Calculated properties

r2SCAN+rVV10//rev-vdW-DF2 run on the reaction CHC* + O* → C2* + OH* on Ru(0001) (remark: the same calculation in rev-vdW-DF2 missed its lab check) finished: activation barrier from the separately adsorbed reactants = 2.30 eV